Calculated properties

crystal  symmetry  case  method  remark  result
c-silicon  -  Se-O pair (Se$_{\mathrm{Si}}$–O$_{\mathrm{i}}$), net spin 0 μB at charge +2 and 1 μB at charge +1  r²SCAN  such barriers missed their lab check, and real ones can be far lower  E$_{b}$ (Marcus), electron capture, q = +2 1.37 eV; classical hole capture barrier at charge +1 from the configuration coordinate diagram 0.31 eV; Marcus hole-capture barrier, q = +1 0.33 eV
zinc-blende ZnSe  F$\bar{4}$3m, no. 216  interstitial Mo atom (Mo$_{\mathrm{i}}$)  DD-RSH-CAM  a lower state may be missing; a further charge may be stable; this method missed its lab check  maximum stable charge state 3 e; lowest stable defect charge state 0.00 e
gas-phase reaction Sn(CH2SiMe3)Cl3 → SnCl3 + CH2SiMe3  -  -  PBE0-D3(BJ)  -  Sn-L bond length in the reactant (L = leaving ligand, bound through C) 2.111 Å; overall Wiberg-Mayer bond order between the leaving ligand and the rest of the complex 0.87; reciprocal of the compliance constant of the bond that breaks 220 N/m; Q$_{Bader}$(L), L = leaving ligand, reactant geometry -0.21 e; D$_{e}$ to unrelaxed fragments 327 kJ mol⁻¹
clean GaAs(111)A-(2×2) surface  -  reaction SiH4(g) → SiH3* + H* (dissociative adsorption; SiH3 goes to the As atom and H to the Ga atom) at two bonded surface atoms (bare Ga and bare As), 1.66 nm² cell  r2SCAN+rVV10  -  r(Si-As), bond formed, in the product geometry 2.36 Å; r(H-Ga), bond formed, in the product geometry 1.56 Å